Simulation summary

| compound | functional | remark | result |
|---|---|---|---|
| one Zr atom on free-standing monolayer h-BN with a 21.8° tilt boundary of pentagons and heptagons, with N-N bonds | r²SCAN+rVV10 | not checked against measurements; the highest hop lies on one face, not in the crossing; assumes that the spin changes freely | trans-sheet penetration energy barrier measured from the deepest adsorption or binding site 3.68 eV |
| Nb adatom on a free-standing 1T-SnS2 monolayer containing a single top-layer S vacancy | rev-vdW-DF2 on r²SCAN+rVV10 geometries | not checked against measurements; may not be converged | trans-sheet penetration energy barrier measured from the deepest adsorption or binding site 2.90 eV |
| one Br atom on free-standing monolayer h-BN with a four-atom hole (one N and its three neighbours) | RPBE-D3(0) on r²SCAN+rVV10 geometries | r2SCAN+rVV10 missed the one such barrier measured; bonds of the sheet break open; the top is no saddle, but the path's highest minimum; only between two bound sites, not for getting free; leaving the opening costs more; partly strain, at r2SCAN+rVV10's lattice constant | E_pen from the most stable site 0.86 eV |
| one C atom on free-standing pristine monolayer 1H-MoS2 | RPBE-D3(0) on r²SCAN+rVV10 geometries | r2SCAN+rVV10 missed the one such barrier measured; bonds of the sheet break open; only between two bound sites, not for getting free; a lower state that displaces an atom of the sheet isn't counted; partly strain, at r2SCAN+rVV10's lattice constant | E_pen from the most stable site 0.97 eV |